First-principles data

a-Pr0.5Zr0.5O1.07N0.46–4H-SiC interface by dielectric-dependent PBE0 (remark: a learned potential made the glass; 4f levels left out) → calculated Eg,ins 3.71 eV